DFT results

compound; space group; functional; formation energy from the elements [eV atom⁻¹]
monoclinic AlZnCuSe3; Cm; PET-OMat-S+D3(BJ) (machine-learned potential); -0.59
tetragonal BiCa4K4As3; I4mm; DFT-PBEsol; -0.81